Y2IrPd (Fm-3m, cubic) / r²SCAN / ε1 at 633 nm: -6.9 / imaginary permittivity ε″ at 633 nm: 14
Li2In (Cmcm, orthorhombic) / r²SCAN / ε1 at 633 nm: 0.73 / imaginary permittivity ε″ at 633 nm: 14
Sr3LaCu2O8 (Amm2, orthorhombic) / r²SCAN / ε1 at 633 nm: 1.8 / imaginary permittivity ε″ at 633 nm: 4.0
RuPd3Al4 (P4/mmm) / r²SCAN / ε1 at 633 nm: -6.2 / imaginary permittivity ε″ at 633 nm: 9.9